Computed values

[HISS] F on O's site in amorphous In-Ga-Zn oxide (In:Ga:Zn = 2:1:3), at an O site originally bonded to Zn at 1.98 Å, Zn at 2.02 Å, In at 2.07 Å, In at 2.23 Å, Fermi level at the conduction band minimum, against ½F2 and ½O2 (remark: a learned potential made the glass; not checked against measurements; one site in one model; includes a lasting rearrangement of the glass): formation energy (charge -1) = 1.79 eV
[LAK] Rh3LuB2 in P6/mmm, no. 191 (remark: not checked against measurements): Fermi surface area summed over both spins = 24.3 Å⁻², mean Fermi velocity = 6.16 ×10⁵ m/s, density of states at the Fermi level = 0.352 states/(eV atom)
[RPBE//rev-vdW-DF2] C2H6* → C2H5* + H* on the Si-terminated (10-11) surface of hexagonal MoSi2: energy of the transition state relative to the gas-phase reactant = 1.88 eV
[LDA] GaN, layered hexagonal, buckling suppressed by constraint, cation-site dopants Ca (25%) and Hf (25%), stress-free, Ga24Ca12Hf12N48 SQS supercell, one configuration (remark: not checked against measurements): energy relative to the wurtzite phase = 107.7 meV per formula unit
[rev-vdW-DF2//r²SCAN+rVV10] otherwise hydrogen-covered silicon (001)-(2×1) surface with SB steps in the rebonded configuration, reaction SiH2(g) → SiH2* (addition to dangling bonds; the Si atom bridges the two sites) at two neighbouring rebonded atoms at a step's foot (bare Si and bare Si), 4.73 nm² surface cell (remark: not checked against measurements; a structure isn't fully relaxed): reaction energy (from the separated reactants to the product) = -3.91 eV
[rev-vdW-DF2] AlF3 on the (110) surface of molybdenum (remark: this method missed its lab check on binding energies): harmonic free energy of adsorption at 10 Pa (200 °C) = -0.71 eV, harmonic free energy of adsorption at 10 Pa (300 °C) = -0.46 eV, harmonic free energy of adsorption at 10 Pa (400 °C) = -0.22 eV
[r²SCAN] a regular Si-O bond near the interface of HfO2/SiO2 on Si(001), 1.7 Å into the amorphous SiO2 from interface 1, the upper (001) face of Si against SiO2, total charge 0, reaction: among the atoms of Si-O + H2, a step that breaks Hf-H and H-H and forms O-H and Si-H (remark: one path at one site in one model; not checked against measurements): reaction energy (final less initial state) = 2.03 eV
[ωB97M-V/SMD//B3LYP-D4] Si–H bond-breaking reaction of SiHF2-H with water in the aqueous phase, associative mechanism, in pure water, 3 extra water molecules treated explicitly (remark: this method missed its lab check): Gibbs energy of the reactant complex relative to the separated reactants (25 °C) = 22.6 kJ/mol, Gibbs energy of the first transition state relative to the separated reactants (Si-O forms and H transfer, 25 °C) = 51.3 kJ/mol, Gibbs energy of the second transition state relative to the separated reactants (Si-H breaks and H transfer, 25 °C) = 66.2 kJ/mol, Gibbs energy of the product complex relative to the separated reactants (25 °C) = -81.2 kJ/mol
[r²SCAN+rVV10] amorphous Ta2O5 film surface with an areal OH density of 4.7/nm², MoOCl4 adsorbed, 1.27 nm² supercell (remark: includes a surface proton's move; one patch of a glass that a learned potential made; the slab has a lower form): change in the cell's dipole moment on adsorption (positive if its positive end points outward) = -0.87 e Å, zero-point correction to the adsorption energy = 0.05 eV, harmonic entropy of adsorption (250 °C, 1 bar) = -181 J/(mol K)
[r²SCAN-D4//ωB97X-D3(BJ)] the gas-phase dissociation Ti(NH2)2(NMe2) → Ti(NH2)(NMe2) + NH2 (remark: not checked against measurements; a structure keeps a stray imaginary mode): bond dissociation energy at 0 K = 3.99 eV
[transition-state theory on PBEsol] a single Rh adatom on Ti(0001) (remark: the same calculation in r2SCAN+rVV10 missed its lab check on barriers; the program warned about an electronic state): rate per path of hopping in the easiest direction (25 °C) = 1.3e+07 s⁻¹, rate per path of hopping in the easiest direction (100 °C) = 1.5e+08 s⁻¹, rate per path of hopping in the easiest direction (250 °C) = 2.4e+09 s⁻¹, rate per path of hopping in the easiest direction (400 °C) = 1.1e+10 s⁻¹
[r²SCAN+rVV10] polar orthorhombic (Pca21) Hf0.5Zr0.5O2 with Dy on 6.25% of the cation sites and compensating vacancies on 1.56% of the O sites, stress-free, one quasi-random Hf15Zr15Dy2O63 cell, uniform polarization reversal with the polar and spacer layers swapping roles (remark: not checked against measurements): switching barrier = 48.5 meV per formula unit, energy of the reversed state relative to the start, with the dopants left in place = 17.1 meV per formula unit, spontaneous polarization (half the charge switched along c) = 48.7 μC/cm²